| Crystal | Symmetry | System | Theory | Remark | Surface formation energy [J/m2] | measured |
|---|---|---|---|---|---|---|
| CsCl-type AlNi | - | (110) facet, 12.3 Å film | MACE-MPA-0 (machine-learned potential) | - | 1.57 | - |
| C2NbTa | P-6m2 | (11-20) facet, 9.0 Å film | r²SCAN | doubtful: it includes the strain energy of another functional's geometry | 2.66 | - |
| C14 Os2Y | P6_3/mmc | (10-10) facet, 4.5 Å film | r²SCAN | - | 2.24 | - |
| AlN6Sc3Y2 | C2/m | (010) facet, 9.7 Å film | rVV10 | doubtful: it includes the strain energy of another functional's geometry | 2.38 | - |
| CrB-type SiZr | - | (010) facet, 10.0 Å film | PBE | - | 1.99 | - |
| BNi | Cmcm | (001) facet, 6.0 Å film | MACE-MPA-0 (machine-learned potential) | - | 2.72 | - |
| Ta2W2Mo | I4mm | (110) surface, 6.8 Å film | EAM (force field) | - | 2.22 | - |
| AlSc2 | P6_3/mmc | (11-20) facet, 4.9 Å film | PBE | - | 1.21 | - |
| MnP-type PdGe | Pnma | (001) surface, 6.2 Å film | PBE | doubtful: it includes the strain energy of another functional's geometry | 1.18 | - |
| C2HgPbTi4 | P-6m2 | (11-20) facet, 6.3 Å film | r²SCAN | doubtful: it includes the strain energy of another functional's geometry | 2.06 | - |
| Ta2NbP3 | Amm2 | (010) surface, 8.2 Å film | PET-OMAD-S (machine-learned potential) | doubtful: the cell's symmetry or starting geometry may have kept it from a lower structure | 2.54 | - |
| CNb | P6_3/mmc | (10-10) facet, 9.6 Å film | PET-MAD-S 1.6 (machine-learned potential) | - | 2.31 | CNb (Fm-3m): mean surface energy = 2.35 J/m² |